| crystal | symmetry | case | theory | remark | result |
|---|---|---|---|---|---|
| V2O5 | C2/m | electrons | r2SCAN+SOC | - | absolute Seebeck coefficient S(T = 900 K) at doping level N = 1e+18 cm⁻³ -779 μV K⁻¹; absolute Seebeck coefficient S(T = 900 K) at doping level N = 1e+19 cm⁻³ -581 μV K⁻¹; absolute Seebeck coefficient S(T = 900 K) at doping level N = 1e+20 cm⁻³ -383 μV K⁻¹; absolute Seebeck coefficient S(T = 900 K) at doping level N = 1e+21 cm⁻³ -188 μV K⁻¹ |
| K$_{3}$MnCrO$_{8}$ | R3m | free carriers (electrons) | HSE06+SOC | The electrons are so heavy that they may hop rather than move in bands, which the calculation assumes | absolute Seebeck coefficient S(T = 900 K) at doping level N = 1e+18 cm⁻³ -861 μV K⁻¹; absolute Seebeck coefficient S(T = 900 K) at doping level N = 1e+19 cm⁻³ -663 μV K⁻¹; absolute Seebeck coefficient S(T = 900 K) at doping level N = 1e+20 cm⁻³ -464 μV K⁻¹; absolute Seebeck coefficient S(T = 900 K) at doping level N = 1e+21 cm⁻³ -263 μV K⁻¹ |
| Al$_{5}$O$_{3}$N$_{3}$ | Pmm2 | free carriers (electrons) | r2SCAN+SOC | - | absolute Seebeck coefficient S(T = 900 K) at doping level N = 1e+18 cm⁻³ -612 μV K⁻¹; absolute Seebeck coefficient S(T = 900 K) at doping level N = 1e+19 cm⁻³ -415 μV K⁻¹; absolute Seebeck coefficient S(T = 900 K) at doping level N = 1e+20 cm⁻³ -226 μV K⁻¹; absolute Seebeck coefficient S(T = 900 K) at doping level N = 1e+21 cm⁻³ -90 μV K⁻¹ |
| NaLuS2 | R-3m | holes | HSE06+SOC | - | absolute Seebeck coefficient S(T = 900 K) at doping level N = 1e+18 cm⁻³ 711 μV K⁻¹; absolute Seebeck coefficient S(T = 900 K) at doping level N = 1e+19 cm⁻³ 513 μV K⁻¹; absolute Seebeck coefficient S(T = 900 K) at doping level N = 1e+20 cm⁻³ 322 μV K⁻¹; absolute Seebeck coefficient S(T = 900 K) at doping level N = 1e+21 cm⁻³ 158 μV K⁻¹ |
| Li3TaO4 | P2/c | electrons | r2SCAN+SOC | - | absolute Seebeck coefficient S(T = 900 K) at doping level N = 1e+18 cm⁻³ -814 μV K⁻¹; absolute Seebeck coefficient S(T = 900 K) at doping level N = 1e+19 cm⁻³ -616 μV K⁻¹; absolute Seebeck coefficient S(T = 900 K) at doping level N = 1e+20 cm⁻³ -417 μV K⁻¹; absolute Seebeck coefficient S(T = 900 K) at doping level N = 1e+21 cm⁻³ -219 μV K⁻¹ |
| Li$_{4}$Ca$_{2}$MgSi$_{2}$N$_{6}$ | C2/m | hole carriers | HSE06+SOC | - | absolute Seebeck coefficient S(T = 900 K) at doping level N = 1e+18 cm⁻³ 810 μV K⁻¹; absolute Seebeck coefficient S(T = 900 K) at doping level N = 1e+19 cm⁻³ 612 μV K⁻¹; absolute Seebeck coefficient S(T = 900 K) at doping level N = 1e+20 cm⁻³ 414 μV K⁻¹; absolute Seebeck coefficient S(T = 900 K) at doping level N = 1e+21 cm⁻³ 217 μV K⁻¹ |
| Ba$_{2}$GaSbO | P2$_{1}$/m | free carriers (electrons) | r2SCAN+SOC | The undoped crystal's own electrons and holes change the coefficient by 10 μV/K or more up to 10¹⁸ per cm³ at 600 K and up to 10¹⁹ at 900 K, and the second set's often at heavier doping and lower temperature too. Those values hang on the gap, and on giving electrons and holes the same relaxation time. r2SCAN usually makes a gap too narrow. HSE06 gives these bands a gap of 0.51 eV | absolute Seebeck coefficient S(T = 900 K) at doping level N = 1e+18 cm⁻³ -112 μV K⁻¹; absolute Seebeck coefficient S(T = 900 K) at doping level N = 1e+19 cm⁻³ -202 μV K⁻¹; absolute Seebeck coefficient S(T = 900 K) at doping level N = 1e+20 cm⁻³ -171 μV K⁻¹; absolute Seebeck coefficient S(T = 900 K) at doping level N = 1e+21 cm⁻³ -104 μV K⁻¹ |
| Sr₂CoTaO₆ | No. 225 | free holes | r2SCAN+U+SOC | - | absolute Seebeck coefficient S(T = 900 K) at doping level N = 1e+18 cm⁻³ 931 μV K⁻¹; absolute Seebeck coefficient S(T = 900 K) at doping level N = 1e+19 cm⁻³ 733 μV K⁻¹; absolute Seebeck coefficient S(T = 900 K) at doping level N = 1e+20 cm⁻³ 534 μV K⁻¹; absolute Seebeck coefficient S(T = 900 K) at doping level N = 1e+21 cm⁻³ 336 μV K⁻¹ |
| BaH$_{2}$ | P6$_{3}$/mmc | hole carriers | r2SCAN+SOC | - | absolute Seebeck coefficient S(T = 900 K) at doping level N = 1e+18 cm⁻³ 579 μV K⁻¹; absolute Seebeck coefficient S(T = 900 K) at doping level N = 1e+19 cm⁻³ 382 μV K⁻¹; absolute Seebeck coefficient S(T = 900 K) at doping level N = 1e+20 cm⁻³ 193 μV K⁻¹; absolute Seebeck coefficient S(T = 900 K) at doping level N = 1e+21 cm⁻³ 75 μV K⁻¹ |
| Ca$_{2}$InVO$_{6}$ | P2$_{1}$/c | hole carriers | r2SCAN+SOC | - | absolute Seebeck coefficient S(T = 900 K) at doping level N = 1e+18 cm⁻³ 894 μV K⁻¹; absolute Seebeck coefficient S(T = 900 K) at doping level N = 1e+19 cm⁻³ 696 μV K⁻¹; absolute Seebeck coefficient S(T = 900 K) at doping level N = 1e+20 cm⁻³ 497 μV K⁻¹; absolute Seebeck coefficient S(T = 900 K) at doping level N = 1e+21 cm⁻³ 300 μV K⁻¹ |
| ilmenite CdSnO$_{3}$ | - | free carriers (electrons) | HSE06+SOC | - | absolute Seebeck coefficient S(T = 900 K) at doping level N = 1e+18 cm⁻³ -446 μV K⁻¹; absolute Seebeck coefficient S(T = 900 K) at doping level N = 1e+19 cm⁻³ -252 μV K⁻¹; absolute Seebeck coefficient S(T = 900 K) at doping level N = 1e+20 cm⁻³ -94 μV K⁻¹ |
| SrHfO$_{3}$ | Cmcm | free carriers (electrons) | r2SCAN+SOC | - | absolute Seebeck coefficient S(T = 900 K) at doping level N = 1e+18 cm⁻³ -633 μV K⁻¹; absolute Seebeck coefficient S(T = 900 K) at doping level N = 1e+19 cm⁻³ -436 μV K⁻¹; absolute Seebeck coefficient S(T = 900 K) at doping level N = 1e+20 cm⁻³ -250 μV K⁻¹; absolute Seebeck coefficient S(T = 900 K) at doping level N = 1e+21 cm⁻³ -117 μV K⁻¹ |
| ordered AlAs$_{0.5}$P$_{0.5}$ | P$\bar{4}$m2 | free carriers (electrons) | HSE06+SOC | - | absolute Seebeck coefficient S(T = 900 K) at doping level N = 1e+18 cm⁻³ -516 μV K⁻¹; absolute Seebeck coefficient S(T = 900 K) at doping level N = 1e+19 cm⁻³ -322 μV K⁻¹; absolute Seebeck coefficient S(T = 900 K) at doping level N = 1e+20 cm⁻³ -163 μV K⁻¹ |
| BaNb$_{2}$O$_{6}$ | Pmma | hole carriers | r2SCAN+SOC | - | absolute Seebeck coefficient S(T = 900 K) at doping level N = 1e+18 cm⁻³ 829 μV K⁻¹; absolute Seebeck coefficient S(T = 900 K) at doping level N = 1e+19 cm⁻³ 630 μV K⁻¹; absolute Seebeck coefficient S(T = 900 K) at doping level N = 1e+20 cm⁻³ 432 μV K⁻¹; absolute Seebeck coefficient S(T = 900 K) at doping level N = 1e+21 cm⁻³ 234 μV K⁻¹ |
| SeS$_{2}$ | P1 | free carriers (electrons) | r2SCAN+SOC | - | absolute Seebeck coefficient S(T = 900 K) at doping level N = 1e+18 cm⁻³ -688 μV K⁻¹; absolute Seebeck coefficient S(T = 900 K) at doping level N = 1e+19 cm⁻³ -490 μV K⁻¹; absolute Seebeck coefficient S(T = 900 K) at doping level N = 1e+20 cm⁻³ -299 μV K⁻¹; absolute Seebeck coefficient S(T = 900 K) at doping level N = 1e+21 cm⁻³ -138 μV K⁻¹ |
| ordered CuAlTe$_{1.5}$Se$_{0.5}$ | C2 | hole carriers | HSE06+SOC | - | absolute Seebeck coefficient S(T = 900 K) at doping level N = 1e+18 cm⁻³ 646 μV K⁻¹; absolute Seebeck coefficient S(T = 900 K) at doping level N = 1e+19 cm⁻³ 449 μV K⁻¹; absolute Seebeck coefficient S(T = 900 K) at doping level N = 1e+20 cm⁻³ 262 μV K⁻¹; absolute Seebeck coefficient S(T = 900 K) at doping level N = 1e+21 cm⁻³ 118 μV K⁻¹ |
| Na$_{2}$TiF$_{6}$ | P321 | free carriers (electrons) | r2SCAN+SOC | The electrons are so heavy that they may hop rather than move in bands, which the calculation assumes | absolute Seebeck coefficient S(T = 900 K) at doping level N = 1e+18 cm⁻³ -887 μV K⁻¹; absolute Seebeck coefficient S(T = 900 K) at doping level N = 1e+19 cm⁻³ -688 μV K⁻¹; absolute Seebeck coefficient S(T = 900 K) at doping level N = 1e+20 cm⁻³ -490 μV K⁻¹; absolute Seebeck coefficient S(T = 900 K) at doping level N = 1e+21 cm⁻³ -291 μV K⁻¹ |
| Sr$_{2}$CdAs$_{2}$ | Cmc2$_{1}$ | hole carriers | r2SCAN+SOC | The undoped crystal's own electrons and holes change the coefficient by 10 μV/K or more up to 10¹⁸ per cm³ at 900 K, and the second set's often at heavier doping and lower temperature too. Those values hang on the gap, and on giving electrons and holes the same relaxation time. r2SCAN usually makes a gap too narrow. HSE06 gives these bands a gap of 1.19 eV | absolute Seebeck coefficient S(T = 900 K) at doping level N = 1e+18 cm⁻³ 605 μV K⁻¹; absolute Seebeck coefficient S(T = 900 K) at doping level N = 1e+19 cm⁻³ 426 μV K⁻¹; absolute Seebeck coefficient S(T = 900 K) at doping level N = 1e+20 cm⁻³ 243 μV K⁻¹; absolute Seebeck coefficient S(T = 900 K) at doping level N = 1e+21 cm⁻³ 106 μV K⁻¹ |
| β-Ca$_{3}$Al$_{2}$N$_{4}$ | - | free carriers (electrons) | r2SCAN+SOC | - | absolute Seebeck coefficient S(T = 900 K) at doping level N = 1e+18 cm⁻³ -674 μV K⁻¹; absolute Seebeck coefficient S(T = 900 K) at doping level N = 1e+19 cm⁻³ -476 μV K⁻¹; absolute Seebeck coefficient S(T = 900 K) at doping level N = 1e+20 cm⁻³ -281 μV K⁻¹; absolute Seebeck coefficient S(T = 900 K) at doping level N = 1e+21 cm⁻³ -110 μV K⁻¹ |
| SrBi$_{2}$O$_{4}$ | C2/m | free carriers (electrons) | r2SCAN+SOC | - | absolute Seebeck coefficient S(T = 900 K) at doping level N = 1e+18 cm⁻³ -653 μV K⁻¹; absolute Seebeck coefficient S(T = 900 K) at doping level N = 1e+19 cm⁻³ -455 μV K⁻¹; absolute Seebeck coefficient S(T = 900 K) at doping level N = 1e+20 cm⁻³ -259 μV K⁻¹; absolute Seebeck coefficient S(T = 900 K) at doping level N = 1e+21 cm⁻³ -94 μV K⁻¹ |
| K$_{2}$Ag$_{4}$S$_{3}$ | C2/m | free carriers (electrons) | HSE06+SOC | - | absolute Seebeck coefficient S(T = 900 K) at doping level N = 1e+18 cm⁻³ -454 μV K⁻¹; absolute Seebeck coefficient S(T = 900 K) at doping level N = 1e+19 cm⁻³ -320 μV K⁻¹; absolute Seebeck coefficient S(T = 900 K) at doping level N = 1e+20 cm⁻³ -145 μV K⁻¹; absolute Seebeck coefficient S(T = 900 K) at doping level N = 1e+21 cm⁻³ -29 μV K⁻¹ |
| La3TiP5 | P63/mcm | electrons | r2SCAN+SOC | The undoped crystal's own electrons and holes change the coefficient by 10 μV/K or more up to 10²¹ per cm³ at 300 K, up to 10²¹ at 600 K and up to 10²¹ at 900 K, and the second set's often at heavier doping and lower temperature too. Those values, of which some even have their sign reversed, hang on the overlap, and on giving electrons and holes the same relaxation time. r2SCAN can close a real gap. HSE06 gives these bands no gap | absolute Seebeck coefficient S(T = 900 K) at doping level N = 1e+18 cm⁻³ 25 μV K⁻¹; absolute Seebeck coefficient S(T = 900 K) at doping level N = 1e+19 cm⁻³ 25 μV K⁻¹; absolute Seebeck coefficient S(T = 900 K) at doping level N = 1e+20 cm⁻³ 25 μV K⁻¹; absolute Seebeck coefficient S(T = 900 K) at doping level N = 1e+21 cm⁻³ 29 μV K⁻¹ |
| La3RuI3 | P21/m | holes | r2SCAN+SOC | The undoped crystal's own electrons and holes change the coefficient by 10 μV/K or more up to 10²⁰ per cm³ at 300 K, up to 10²⁰ at 600 K and up to 10²¹ at 900 K, and the second set's often at heavier doping and lower temperature too. Those values hang on the overlap, and on giving electrons and holes the same relaxation time. r2SCAN can close a real gap. HSE06 gives these bands a gap of 0.14 eV | absolute Seebeck coefficient S(T = 900 K) at doping level N = 1e+18 cm⁻³ 27 μV K⁻¹; absolute Seebeck coefficient S(T = 900 K) at doping level N = 1e+19 cm⁻³ 28 μV K⁻¹; absolute Seebeck coefficient S(T = 900 K) at doping level N = 1e+20 cm⁻³ 35 μV K⁻¹; absolute Seebeck coefficient S(T = 900 K) at doping level N = 1e+21 cm⁻³ 54 μV K⁻¹ |
| KLaS$_{2}$ | R$\bar{3}$m | free carriers (electrons) | HSE06+SOC | - | absolute Seebeck coefficient S(T = 900 K) at doping level N = 1e+18 cm⁻³ -687 μV K⁻¹; absolute Seebeck coefficient S(T = 900 K) at doping level N = 1e+19 cm⁻³ -489 μV K⁻¹; absolute Seebeck coefficient S(T = 900 K) at doping level N = 1e+20 cm⁻³ -294 μV K⁻¹; absolute Seebeck coefficient S(T = 900 K) at doping level N = 1e+21 cm⁻³ -120 μV K⁻¹ |
| Ag$_{2}$VO$_{2}$(AsO$_{4}$) | P$\bar{1}$ | free carriers (electrons) | HSE06+SOC | - | absolute Seebeck coefficient S(T = 900 K) at doping level N = 1e+18 cm⁻³ -775 μV K⁻¹; absolute Seebeck coefficient S(T = 900 K) at doping level N = 1e+19 cm⁻³ -576 μV K⁻¹; absolute Seebeck coefficient S(T = 900 K) at doping level N = 1e+20 cm⁻³ -377 μV K⁻¹; absolute Seebeck coefficient S(T = 900 K) at doping level N = 1e+21 cm⁻³ -174 μV K⁻¹ |
| PbCN2 | Pnma | holes | r2SCAN+SOC | - | absolute Seebeck coefficient S(T = 900 K) at doping level N = 1e+18 cm⁻³ 794 μV K⁻¹; absolute Seebeck coefficient S(T = 900 K) at doping level N = 1e+19 cm⁻³ 596 μV K⁻¹; absolute Seebeck coefficient S(T = 900 K) at doping level N = 1e+20 cm⁻³ 398 μV K⁻¹; absolute Seebeck coefficient S(T = 900 K) at doping level N = 1e+21 cm⁻³ 203 μV K⁻¹ |
| orthorhombic YInO$_{3}$ | - | free carriers (electrons) | HSE06+SOC | - | absolute Seebeck coefficient S(T = 900 K) at doping level N = 1e+18 cm⁻³ -512 μV K⁻¹; absolute Seebeck coefficient S(T = 900 K) at doping level N = 1e+19 cm⁻³ -316 μV K⁻¹; absolute Seebeck coefficient S(T = 900 K) at doping level N = 1e+20 cm⁻³ -139 μV K⁻¹ |
| NaSrAs | P-62m | electrons | r2SCAN+SOC | - | absolute Seebeck coefficient S(T = 900 K) at doping level N = 1e+18 cm⁻³ -460 μV K⁻¹; absolute Seebeck coefficient S(T = 900 K) at doping level N = 1e+19 cm⁻³ -274 μV K⁻¹; absolute Seebeck coefficient S(T = 900 K) at doping level N = 1e+20 cm⁻³ -149 μV K⁻¹ |
| Ti(IO$_{3}$)$_{4}$ | P$\bar{1}$ | hole carriers | r2SCAN+SOC | - | absolute Seebeck coefficient S(T = 900 K) at doping level N = 1e+18 cm⁻³ 792 μV K⁻¹; absolute Seebeck coefficient S(T = 900 K) at doping level N = 1e+19 cm⁻³ 594 μV K⁻¹; absolute Seebeck coefficient S(T = 900 K) at doping level N = 1e+20 cm⁻³ 396 μV K⁻¹; absolute Seebeck coefficient S(T = 900 K) at doping level N = 1e+21 cm⁻³ 201 μV K⁻¹ |
| Na$_{5}$MoO$_{4}$N | Cmcm | free carriers (electrons) | r2SCAN+SOC | - | absolute Seebeck coefficient S(T = 900 K) at doping level N = 1e+18 cm⁻³ -768 μV K⁻¹; absolute Seebeck coefficient S(T = 900 K) at doping level N = 1e+19 cm⁻³ -569 μV K⁻¹; absolute Seebeck coefficient S(T = 900 K) at doping level N = 1e+20 cm⁻³ -370 μV K⁻¹; absolute Seebeck coefficient S(T = 900 K) at doping level N = 1e+21 cm⁻³ -170 μV K⁻¹ |
| CoPdP | P4/nmm | hole carriers | r2SCAN+SOC | The undoped crystal's own electrons and holes change the coefficient by 10 μV/K or more up to 10²¹ per cm³ at 300 K, up to 10²¹ at 600 K and up to 10²¹ at 900 K, and the second set's often at heavier doping and lower temperature too. Those values, of which some even have their sign reversed, hang on the overlap, and on giving electrons and holes the same relaxation time. r2SCAN can close a real gap. HSE06 gives these bands no gap | absolute Seebeck coefficient S(T = 900 K) at doping level N = 1e+18 cm⁻³ -32 μV K⁻¹; absolute Seebeck coefficient S(T = 900 K) at doping level N = 1e+19 cm⁻³ -32 μV K⁻¹; absolute Seebeck coefficient S(T = 900 K) at doping level N = 1e+20 cm⁻³ -30 μV K⁻¹; absolute Seebeck coefficient S(T = 900 K) at doping level N = 1e+21 cm⁻³ -6 μV K⁻¹ |
| ZrMo$_{2}$O$_{8}$ | P$\bar{3}$m1 | free carriers (electrons) | r2SCAN+SOC | - | absolute Seebeck coefficient S(T = 900 K) at doping level N = 1e+18 cm⁻³ -737 μV K⁻¹; absolute Seebeck coefficient S(T = 900 K) at doping level N = 1e+19 cm⁻³ -539 μV K⁻¹; absolute Seebeck coefficient S(T = 900 K) at doping level N = 1e+20 cm⁻³ -342 μV K⁻¹; absolute Seebeck coefficient S(T = 900 K) at doping level N = 1e+21 cm⁻³ -156 μV K⁻¹ |